Calculated properties

| Compound | Case | Method | Remark | Reaction energy at infinite separation of the adsorbed species [eV] |
|---|---|---|---|---|
| *CH3CH2OH → *CH2CH2OH + *H over Mo(110) | - | rev-vdW-DF2 | not checked against measurements | -0.55 |
| surface reaction COH(ads) → OH(ads) + C(ads) on oxygen-covered Ru(0001) (9.8 O atoms/nm²) | A = 1.02 nm² | optB88-vdW//rev-vdW-DF2 | not checked against measurements | 1.12 |